First-principles data

## m-HfO2, nearest-neighbor N_O–N_O pair, charge +3, spin 1/2, on the O site with 3 Hf at a mean 2.08 Å and the O site with 3 Hf at a mean 2.08 Å, about C1 symmetry, nucleus: Hf with 6 O at 2.03 to 2.23 Å and 1 N at 2.46 Å, 2.46 Å from the atom with the most spin
DFT-HSE06 results
Voronoi atomic spin population ρ: 0.020 electrons
Ns↑ − Ns↓ in the atom's PAW sphere: 0.001 electrons
l = 1 component of the spin population in the atom's PAW sphere: 0.002 electrons
atomic d spin population ρd (PAW sphere): 0.014 electrons

## ferroelectric o-phase (Pca21) Hf0.5Zr0.5O2 (001) layer between two grounded Mo (110) contacts, 8 cation planes thick, ordered alloy, bcc Mo strained to fit the film, abrupt single-domain model, polarization counted from cubic fluorite, with Al in place of all the outermost cations and 1/2 O removed for each outermost cation at its top interface, polarized toward the top interface, at the interface that the polarization points toward
r2SCAN+rVV10 results
remark: not checked against measurements
number of contacts from film O to electrode Mo, normalized by interface area: 10.1 per nm²
shortest distance from a film oxygen atom to an electrode molybdenum atom: 2.10 Å
mean interfacial bond length between film O and electrode Mo: 2.18 Å
number of contacts from film Al to electrode Mo, normalized by interface area: 17.7 per nm²
shortest distance from a film aluminum atom to an electrode molybdenum atom: 2.67 Å
mean interfacial bond length between film Al and electrode Mo: 2.93 Å

## gaseous Cu(acac)2, name: bis(acetylacetonato)copper
ωB97M-V//ωB97X-D3(BJ) results
anion relaxation energy (E_relaxed − E_neutral geometry): -0.85 eV

## amorphous Al2O3 bearing 7.2 OH groups per square nanometer, C atom (in C2H4O; bonded to 3 H and C) of reacted MeCHO (bonded to the surface, from which H2O came loose), adsorbed at an areal density of 0.90/nm²
r2SCAN ΔSCF on r2SCAN+rVV10 geometries results
remark: one small patch, and a learned potential made the glass; the surface is metastable, as it has a lower form; other products may be lower
C 1s core ionization energy (relative to the vacuum level of the surface with no adsorbate, calibrated using one experimental peak): 289.83 eV

## 2×1-reconstructed Si(100) with both atoms of each dimer terminated by one H apiece, reaction aniline → NHPh* + H* (by N-H scission, opening one of the surface's Si-Si bonds), in-plane cell area 1.18 nm², pressure of the gas 10 Pa
transition-state theory on rev-vdW-DF2//r2SCAN+rVV10 results
remark: this method missed its lab check on sticking probabilities; the product can fall back, so it assumes a further step that takes 1 s; the saddle covers only part of the step
log10 of the net rate per site in s⁻¹ at 150 °C, ignoring competing reactions: -9.5
log10 of the net rate per site in s⁻¹ at 250 °C, ignoring competing reactions: -8.1
log10 of the net rate per site in s⁻¹ at 350 °C, ignoring competing reactions: -8.6
log10 of the net rate per site in s⁻¹ at 450 °C, ignoring competing reactions: -9.2

## H_i defect in amorphous In-Ga-Zn oxide, cation ratio In:Ga:Zn = 2:2:1, 168-atom model no. 4
HSE06 (relaxed in HSE06) + transition-state theory with r2SCAN prefactors results
remark: a learned potential made the glass; the activation energy is too high, to judge by measurements
log10 of the effective defect diffusivity in cm²/s at 100 °C, Fermi level at the conduction band minimum, including trapping at charge -1: -18.7
log10 of the effective defect diffusivity in cm²/s at 200 °C, Fermi level at the conduction band minimum, including trapping at charge -1: -15.3
log10 of the effective defect diffusivity in cm²/s at 300 °C, Fermi level at the conduction band minimum, including trapping at charge -1: -13.1
log10 of the effective defect diffusivity in cm²/s at 400 °C, Fermi level at the conduction band minimum, including trapping at charge -1: -11.5

## entrance complex for the RhCl2 + CH3Cl abstraction channel of the gas-phase RhCl3 + CH3 reaction, multiplicity = 2
r2SCAN-D4//ωB97X-D3(BJ) results
remark: not checked against measurements; a ground state's spin is unsure
H_rel (298 K, separated reactants as zero): -230.1 kJ/mol

## Ge-I, Sn_Ge center, neutral charge state
DFT-PBEsol results
d_Sn–Ge (4 nearest Ge): 2.59 Å

## an adatom of H on free-standing monolayer 1T-SnSe2
DFT-HSE06 results
lowest-energy charge state for a mid-gap Fermi level: 1 e
highest thermodynamically stable charge state: 1 e
lower end of the range of stable charges: 0.00 e

## bare C54-phase TiSi2(001), HfI4 adsorbed, in-plane cell area 1.57 nm²
r2SCAN+rVV10 results
remark: the slab has a lower form
d(Hf_ads–Si_surf), shortest: 2.58 Å
d(I_ads–Ti_surf), shortest: 2.85 Å
maximum adsorption-induced Hf–I bond stretching in the molecule: 15 %
Bader charge of the adsorbate: -0.77 e

## amorphous InGaZnO4 with a low mass density of 4.75 g cm⁻³, O atom (of a hydroxyl; neighbours Zn at 2.12 Å (which has 4 O), Zn at 2.13 Å (4 O), In at 2.21 Å (6 O); H at 0.996 Å; 1.0 Å from the defect) at interstitial H (charge +1; as a hydroxyl; nearest metals Zn at 2.5 Å, In at 2.6 Å, Zn at 2.6 Å, In at 2.8 Å and In at 3.0 Å)
HSE06 on r2SCAN geometries results
remark: such values missed their lab check; a learned potential made the glass
¹⁷O C_Q: -4.49 MHz
asymmetry parameter η of the electric field gradient tensor: 0.68

## free-standing Hf0.5Zr0.5O2 slab (parent phase: tetragonal P42/nmc, orientation: (001), cation layers: 3), indices in the a, b, c = 3.6, 3.6, 5.2 Å setting, Hf/Zr alternating plane by plane, adsorbate-free
r2SCAN+rVV10 results
remark: not checked against measurements
mean surface M–(μ_2-O) bond distance: 2.02 Å
mean Bader charge of 2-coordinate oxygen at the surface: -1.27 e
mean surface M–(μ_4-O) bond distance: 2.25 Å
mean Bader charge of 4-coordinate oxygen at the surface: -1.33 e
mean surface M–(μ_3-O) bond distance: 2.16 Å
mean Bader charge of 3-coordinate oxygen at the surface: -1.33 e

## W self-diffusion along the Σ5 (310)[001] symmetric tilt grain boundary in bcc W
RPBE results
remark: the same calculation in r2SCAN missed its lab check
Q ∥ [001] (incl. any defect formation): 3.10 eV
Q ∥ [1-30] (incl. any defect formation): 3.70 eV
minimum activation energy over directions, referenced to bulk diffusion: -1.78 eV

## W vacancy–H adatom complex in freestanding monolayer 2H-WS2
r2SCAN+rVV10 results
remark: such values missed their lab check
charge-state transition level (−/2−) referenced to the VBM: 2.17 eV
charge-state transition level (−/2−) under the CBM: -0.20 eV
ε(-1/-2) − E_vac: -3.78 eV

## rutile GeO2, nearest-neighbor V_Ge–V_O pair, charge -2, atom: Ge with 6 O at 1.76 to 1.99 Å, 2.7 Å from the defect
r2SCAN ΔSCF results
remark: such values missed their lab check
Ge 2p binding energy shift with respect to the pristine bulk: -1.42 eV
initial-state Ge 2p binding-energy shift with respect to the pristine crystal: -1.45 eV
screening contribution to the Ge 2p binding-energy shift with respect to the pristine crystal: 0.03 eV

## vacancy-compensated ZrO2:Sr (space group Pca21, 6.25 at.% Sr on a cation basis, 3.12% of O sites empty, dopants filling neighboring cation planes ⊥ c in turn), σ = 0, Zr30Sr2O62 simulation cell, monodomain, direction 1 = longest axis, direction 3 = +P defined from the fluorite structure
r2SCAN+rVV10 results
remark: not checked against measurements
piezoelectric coefficient e31: -0.78 C/m²
piezoelectric coefficient e32: -2.58 C/m²
piezoelectric coefficient e15: -0.10 C/m²
piezoelectric coefficient e24: 0.65 C/m²

## a (100) superlattice of rutile TiO2 and ZrO2, 5 and 1 cation planes in turn, stress-free, space group P2, the ideal rutile cell's axes
r2SCAN+rVV10 results
remark: not checked against measurements; the rutile cell can't hold a distortion that may lower it; functionals disagree on how polar it is; the cell is polar, so this may be a frozen ferroelectric's response; undoped rutile TiO2 comes out much too soft
P_ion (formal charges): 11.9 μC/cm2

## regular Al-O bond near the interface of Al2O3 on GaN(0001), 1.6 Å into the amorphous Al2O3 from interface 1, the Ga face, (0001), of GaN against Al2O3, total charge 0, reaction: Al-O + H2O → Al-OH + H-O
DFT-r2SCAN results
remark: one path at one site in one model; the bonds that change differ from those named; not checked against measurements
formation energy of the initial state from the neutral site and gas-phase H2O: 0.10 eV
energy of the reaction-path end point relative to the neutral site and H2O at infinite separation: 0.62 eV

## dissociation of adsorbed SiBrCl3 into SiBrCl2* and Cl* on Si-terminated t-WSi2(112) (tetragonal)
rev-vdW-DF2 results
remark: this method missed its lab check; a lower path, on which other bonds change too, may exist
Ea from the adsorbed reactant: 0.73 eV
Ea,app (from the gas-phase reactant): 0.28 eV

## H2 adsorbate on a clean TiO2(101) substrate (anatase phase), molecularly adsorbed at 0.86 per nm²
RPBE-D3//r2SCAN+rVV10 results
electronic adsorption energy ΔE_ads, exothermic negative: -0.14 eV

## zinc-blende SiGe [F-43m], Pt on Si's site, an ordered alloy, net spin 1 μB at charge -1 and 0 μB at charge -2
DFT-HSE06 results
remark: the same atoms are lower as another defect; the spin is unsure
ΔQ in the one-dimensional configuration coordinate diagram (-1/-2): 3.38 amu^½ Å
largest atom displacement on changing charge state, -1/-2: 0.17 Å

## N2OSi2 [Cmc2_1], Bi_Si center
DFT-HSE06 results
remark: this method missed its lab check on levels
zero-phonon line (ZPL) for electron capture at q = 0: 4.10 eV
lattice relaxation energy for electron capture by the 0 charge state: 1.21 eV
average phonon energy for electron capture in charge state 0: 79 meV
classical energy barrier to non-radiative electron capture by the defect in charge state 0: 1.74 eV
PL peak position for radiative electron capture by the 0 charge state: 2.90 eV
emission bandwidth at 300 K for electron capture by a center of charge 0: 0.76 eV

## amorphous Ga-Zn oxide (Ga:Zn = 1:2), Ga atom (neighbours O at 1.87, 1.93, 1.97, 2.00 and 2.02 Å; nearest metal Ga at 2.80 Å; 5.02 Å from the defect) at an O vacancy (charge +1; the missing O was bonded to 4 Zn; nearest metals Zn at 1.7 Å, Zn at 1.7 Å, Zn at 2.2 Å, Zn at 3.2 Å and Zn at 3.3 Å)
DFT-r2SCAN results
remark: a learned potential made the glass; the structure isn't a minimum in HSE06; this form is never the stable one in HSE06
Ns↑ − Ns↓ in the atom's PAW sphere: 0.002 electrons
p contribution to the atom's net spin in its projector augmented-wave (PAW) sphere: 0.002 electrons
nd↑ − nd↓ in the atom's PAW sphere: 0.001 electrons

## gaseous GeN, name: germanium mononitride
ωB97X-D3(BJ) results
Ge–N interatomic distance: 1.728 Å